Computed values

Formula; Method; Remark; per-path rate constant for adatom hopping on the terrace at 100 °C [s⁻¹]; per-path rate constant for adatom hopping on the terrace at 250 °C [s⁻¹]; per-path rate constant for adatom hopping on the terrace at 400 °C [s⁻¹]
one In adatom at the triangular-microfaceted B step of the Rh(111) surface; transition-state theory on r2SCAN+rVV10 with PBEsol's prefactor; "this method missed its lab check on barriers; the slab's magnetism may be an artefact; only a scale, as the barrier is under 3 kT"; 8.8e+10; 1.9e+11; 2.9e+11